Calculated properties

Q: What does DFT-r2SCAN give for a freestanding 1.07-nm-thick (100)-oriented thin film of Cu [Fm-3m] (6 atomic planes, ordered array of 7.8 N adatoms per nm² on the upper surface) (remark: not checked against measurements; the adsorbed layer is unstable against desorbing as molecules)?
A: The energy of adsorption per nitrogen atom from 1/2 N2, negative when bound, neglecting zero-point vibrations is 0.09 eV.

Q: What does r2SCAN on HSE06 geometries give for F on O's site next to interstitial F in monoclinic ZrO2 [P21/c] (charge +1, spin 1/2, on the O site with 3 Zr at a mean 2.09 Å, about C1 symmetry, nucleus: O with 3 Zr at 2.06 to 2.16 Å, 2.45 Å from the atom with the most spin)?
A: The eQV_zz/h at the ¹⁷O nucleus is -1.62 MHz and the local spin population from Voronoi analysis is 0.120 electrons.